Compound, Case, Method, Remark, Result
SiO2(amorphous)/HfO2(largely crystalline) with a layer of 75% Ca–25% La mixed oxide, -, r2SCAN with HSE06's opening, a learned potential made the glass, calculated slab gap 4.878 eV
lithium oxide (111) [Fm-3m]/magnesium aluminate (111) [Fd-3m] heterojunction, -, r2SCAN+rVV10 with HSE06 band edges, -, valence offset (film less substrate) 0.69 eV; conduction offset (film less substrate) 0.09 eV
R-3m Bi(01-12) on Pnnm FeP2(010), -, r2SCAN+rVV10 with HSE06 band edges, this method failed a lab check: a barrier's change between two metals on one substrate, electron barrier 0.34 eV; hole barrier 1.27 eV
ceria(110) [Fm-3m] deposited on CuBSe2(101) [I-42d], -, r2SCAN+rVV10, -, work of separation 0.94 J/m²; shortest distance across 1.84 Å; interface dipole -1.70 eV
F in Ni at 700 K, -, r2SCAN, -, free energy of segregation to grain boundaries -1.431 eV; segregation energy at the deepest site -1.416 eV; volume added per dissolved atom 3.301 Å³
AlxGa1−xSb (x = 0.6875)/InxGa1−xAs (x = 0.875) heterostructure on GaSb(001), -, HSE06 with spin–orbit coupling, -, electron barrier from the first layer into the second -1.393 eV; hole barrier from the first layer into the second 0.276 eV; calculated first layer's gap 1.335 eV; calculated second layer's gap 0.218 eV
iridium on top of aluminum arsenide (001), -, r2SCAN, -, interface energy 0.70 J/m²
β-Ga2O3/β-AlGaO3 heterostructure on β-Al0.25Ga1.75O3(−201), -, a dielectric-dependent hybrid with spin–orbit coupling, this method failed a lab check: barrier for holes, hole barrier from the first layer into the second 0.169 eV
pentatungsten trisilicide (110) [I4/mcm] deposited on titanium dioxide (100) [P42/mnm], -, r2SCAN+rVV10, this method failed a lab check: work of separation, work of separation 1.64 J/m²
cadmium selenide (100) [F-43m] deposited on actinium oxybromide (001) [P4/nmm], -, r2SCAN+rVV10, -, work of separation 0.48 J/m²; shortest distance across 3.01 Å; interface dipole -0.06 eV
Lu on Ga2AsSb(110), -, r2SCAN, -, interface energy -2.63 J/m²
"HgCdTe2(100) [P-4m2] [zincblende (110)]/zinc tin antimonide (110) [I-42d] heterojunction, coincidence cell 2", -, HSE06, not checked against measurements, valence offset (film less substrate) -0.59 eV; conduction offset (film less substrate) -0.50 eV
P63/m Ti3Se4(10-10) on R32 Ga7Te10(01-12), -, r2SCAN+rVV10, this method failed a lab check: work of separation, work of separation 1.05 J/m²
Hf2Ge(101) [I4/mcm] deposited on lead selenide (100) [Fm-3m], -, r2SCAN+rVV10, this method failed a lab check: work of separation, work of separation 1.85 J/m²
R-3c AlF3(01-12) on P41212 SiO2(001), -, r2SCAN+rVV10, -, shortest distance across 1.67 Å; interface dipole 1.02 eV
dinickel silicide (100) [Pnma] deposited on Zr3AlN(001) [Cmcm], -, r2SCAN+rVV10, -, work of separation 4.09 J/m²; shortest distance across 2.32 Å; contact potential 0.68 eV
titanium trialuminide (001) [I4/mmm] deposited on strontium pyrotantalate (010) [Cmcm], -, r2SCAN+rVV10, this method failed a lab check: work of separation, work of separation 1.46 J/m²
"amorphous SiO2/largely crystalline HfO2 with an oxide layer of Ca, at 3.6×10¹⁴ cations/cm²", -, r2SCAN, a learned potential made the glass; this method failed its lab check, threshold shift -0.455 V; added thickness 1.026 Å; energy per cation from its crystalline oxide -0.793 eV
tungsten trioxide (001) [P4/nmm] deposited on lanthanum oxide (01-11) [P-3m1], -, r2SCAN+rVV10, -, work of separation 0.36 J/m²; shortest distance across 2.49 Å; interface dipole 1.04 eV
"C49-TiSi2 on Si(001), with segregated Cl", -, r2SCAN, -, interface energy 1.13 J/m²
interface between copper(111) and zirconia(111) (baddeleyite structure), -, r2SCAN+rVV10, -, spacing 1.61 Å
nickel monosilicide on top of F-terminated diamond(100), -, r2SCAN with HSE06 band edges, this method failed its lab check, electron barrier 1.54 eV; hole barrier 3.76 eV
nickel(110) [Fm-3m] contact to lanthanum oxyorthosilicate (100) [P21/c], -, r2SCAN+rVV10 with HSE06 band edges, this method failed a lab check: a barrier's change between two metals on one substrate, electron barrier 2.61 eV; hole barrier 3.63 eV
Sn in place of Si at the interface of C54-TiSi2(010) on Si(001), 1.35×10¹⁴ per cm², r2SCAN, the contact is strongly strained; an idealized interface; this method failed its lab check, "energy relative to the main interface site (in place of Si, in the interior of Si) 0.49 eV; energy relative to the main interface site (in place of Si, in the seventh atomic layer of Si) 0.46 eV; energy relative to the main interface site (in place of Si, in the third atomic layer of Si) 0.31 eV; energy relative to the main interface site (in place of Si, in the second atomic layer of Si) 0.00 eV; energy relative to the main interface site (in place of Si, in the first atomic layer of Si) 0.09 eV; energy relative to the main interface site (in place of Si, in the interior of C54-TiSi2) 0.88 eV"